{"formula": "Pca2_1 ZrO2:(La,Ti) with 6.25% La and 3.12% Ti on the cation sublattice and 1.56% charge-compensating V_O on the O sublattice", "case": "stress-free, one quasi-random Zr29La2TiO63 cell, single domain, axis 1 the long one and 3 along the polarization as counted from fluorite", "xc": "DFT-HSE06", "remark": "not checked against measurements", "d33 piezoelectric coefficient [pm/V]": -1.8, "d31 piezoelectric coefficient [pm/V]": -6.7, "d32 piezoelectric coefficient [pm/V]": -2.9, "d15 piezoelectric coefficient [pm/V]": -7.0, "d24 piezoelectric coefficient [pm/V]": 7.8, "clamped-film piezoelectric coefficient d33,f along c [pm/V]": -4.20}
{"formula": "clean (0001) face of Al2O3 in the alpha phase", "case": "surface O atom (bonded to 2 Al, and to Si of the adsorbate; 0.2 Å above the adsorbate-free surface's top heavy atom) beside reacted SiCl4 (split into Cl3Si (on Al and O) and Cl (on Al)), coverage 0.73 per nm²", "xc": "PBEsol ΔSCF on r2SCAN+rVV10 geometries", "remark": "its lab check passed, but had no case like this; other products may be lower", "binding energy E_b of the oxygen 1s level with respect to the vacuum level of the surface without adsorbates (calibrated to one measured line) [eV]": 537.51, "O 1s core-level shift with respect to the substrate line [eV]": 2.05}